Simulation summary

Within DFT-HSE06, CaP₂O₄ (#139) is found to have a computed electronic band gap of 2.01 eV.